When Ga substituting for Zn in CdZnSSe (space group P3m1) (1 in 9) is calculated with WC (remark: doubtful), the net spin moment of the cell is 0.500 μB and the largest spin moment on one atom is 0.145 μB.
When a neutral vacant Sb site (VSb) in AlSb (32-atom cell) is calculated with DFT (PBEsol) (remark: doubtful), the net spin moment of the cell is 0.301 μB and the largest spin moment on one atom is 0.012 μB.
We ran DFT (PBE) on Mg substituting for Na (site 1 of 3) in Na5ReO6 (space group C2/m) (6.67% Mg) (remark: doubtful) and found that its net spin moment of the cell is 1 μB and its largest spin moment on one atom is 0.286 μB.
We ran LAK on the neutral Mg self-interstitial (Mg_i) in rock-salt MgS (space group Fm-3m, cubic) (54-atom cell) (remark: doubtful: the moment doesn't fit the electron count, so bands are partly filled on this k-mesh) and found that its net spin moment of the cell is 1.25 μB and its largest spin moment on one atom is 0.054 μB.
We ran r2SCAN meta-GGA on In at the Ge position (InGe) (site 2 of 3) in SnGe3Si2N8 (space group Pm, monoclinic) (1 in 6) and found that its net spin moment of the cell is 1 μB and its largest spin moment on one atom is 0.237 μB.
When Ga at the C position (GaC) in CaZnC2O6 (space group R-3, rhombohedral) (1 in 8) is calculated with PW91, the net spin moment of the cell is 0.999 μB and the largest spin moment on one atom is 0.140 μB.
When Mn at the Cu position (MnCu) in 2H-CuGaO2 (space group P6_3/mmc, hexagonal) (1 in 8) is calculated with DFT (PBE), the net spin moment of the cell is 4.062 μB.
We ran r2SCAN meta-GGA on a neutral vacant Zn site (VZn) (site 1 of 2) in AgZn2InSe4 (space group P1, triclinic) (32-atom cell) (remark: doubtful) and found that its net spin moment of the cell is 0.498 μB and its largest spin moment on one atom is 0.073 μB.